DFT results

[r2SCAN+rVV10] Au3Tl2Te2 [I213, no. 199]: G = 9 GPa, modulus of elasticity = 26 GPa
[DFT-r2SCAN] GeAs4O12(100) surface [Pbcn, no. 60]: E_vac − E_VBM = 9.03 eV
[DFT-HSE06] Cu3AsSe2S2 [Pmn21, no. 31]: computed minimum direct energy gap = 0.42 eV
[DFT-r2SCAN] Sc2Mn3Al(110) surface [C2, no. 5]: specific surface energy = 1.69 J/m²